{"formula": "Fe2SiGe7As3P5", "sg": "P1", "xc": "GGA-PBEsol", "E_f [eV/atom]": -0.2}
{"formula": "TiNiSnS3", "sg": "P21/m", "case": "2D sheet, 1-layer", "xc": "DFT-LDA", "remark": "doubtful: it includes the strain energy of another functional's geometry", "E_f [eV/atom]": -0.8}
{"formula": "Y5AuCu4", "sg": "P4/mmm", "xc": "MACE-MPA-0 (machine-learned potential)", "E_f [eV/atom]": -0.4}
{"formula": "Ca2Pt2SiGe", "sg": "P21", "xc": "rev-vdW-DF2", "remark": "doubtful: it includes the strain energy of another functional's geometry", "E_f [eV/atom]": -0.9}
{"formula": "Sr4Zn2Sb3P", "sg": "Cm", "xc": "AM05", "remark": "doubtful: it includes the strain energy of another functional's geometry", "E_f [eV/atom]": -0.9}
{"formula": "InBiO4", "sg": "Cmmm", "xc": "r²SCAN", "E_f [eV/atom]": -1.3}
{"formula": "BaO2", "sg": "Pnma", "xc": "r²SCAN", "E_f [eV/atom]": -2.1, "experiment": "BaO2 (I4/mmm): formation enthalpy -634.3 kJ/mol, or -2.191 eV/atom (single crystal, 298 K)"}
{"formula": "IrNiCu4Ag", "sg": "Cm", "xc": "HSE", "E_f [eV/atom]": 0.2}
{"formula": "MnPt2Al", "sg": "P4/mmm", "xc": "HSE", "remark": "not the ground state; doubtful: it includes the strain energy of another functional's geometry", "E_f [eV/atom]": -1.0}
{"formula": "H2MgHgO2F2", "sg": "Pm", "xc": "r²SCAN-L", "E_f [eV/atom]": -1.8}
{"formula": "BaCaAu2As2", "sg": "P-3m1", "xc": "GGA-PBEsol", "E_f [eV/atom]": -0.9}
{"formula": "Zr3In", "sg": "P63/mmc", "xc": "r²SCAN+D3(BJ)-ATM", "E_f [eV/atom]": -0.3}